DFT results

When Ce$_{2}$LiNa$_{3}$S$_{6}$ (No. 12) is calculated with r2SCAN shifted to the HSE06 gap, the long-wavelength refractive index is 2.36, the high-frequency relative permittivity is 5.55, the 589 nm refractive index is 2.64, the long-wavelength Δn is 0.189, the birefringence at 589 nm is 0.313 and the E$_{onset}$ (direct absorption, α = 1/μm) is 2.57 eV.

When GaTaZr (No. 129) is calculated with r2SCAN, the magnitude of the Ta quadrupole coupling constant is 677 MHz, the frequency of the uppermost Ta NQR line is 145 MHz, the gallium electric field gradient (V$_{zz}$) is -3.30 ×10²¹ V/m², the quadrupole asymmetry parameter for gallium is 0.00, the magnitude of the Ga quadrupole coupling constant is 13.7 MHz and the frequency of the uppermost Ga NQR line is 6.83 MHz.

We ran r2SCAN on CrCu$_{2}$Ni$_{9}$ (No. 123) and found that its heat of formation is 0.04 eV atom⁻¹.

We ran r2SCAN on the 99Ru Mössbauer spectrum of Fe$_{2}$NiP$_{2}$Ru (No. 26) and found that its Ru isomer shift δ (vs. Ru metal) is -0.65 mm/s, its ruthenium nuclear quadrupole coupling e²Qq is 0.18 mm/s, its ruthenium electric field gradient (V$_{zz}$) is 2.32 ×10²¹ V/m² and its quadrupole asymmetry parameter for ruthenium is 0.73.

When Fe$_{2}$IrSi (No. 71) is calculated with r2SCAN, the ρλ product along the least favorable axis is 17.7 ×10⁻¹⁶ Ω m² and the transport spin polarisation is 37 %.

We ran r2SCAN+rVV10 on AgCsI$_{3}$K (No. 11) and found that its heat of formation is -1.23 eV atom⁻¹.

We ran r2SCAN on Cu$_{3}$InSn$_{4}$Sr$_{2}$ (No. 115) and found that its bare conduction-electron plasma energy E$_{p}$ is 4.47 eV, its smallest principal Drude plasma energy ħω_p is 2.26 eV, its lowest plasmon energy is 12.28 eV, its solar energy absorption of an opaque layer is 44 %, its T$_{lum}$ (film thickness 10 nm) is 22 % and its spectral width of the indefinite-permittivity range is 0.04 eV.

We ran r2SCAN+rVV10 shifted to the HSE06 gap on Ta3SBr6Cl (P3m1) and found that its n$_{o}$(589 nm) is 2.32 and its index of refraction along c at a wavelength of 589 nm is 2.74.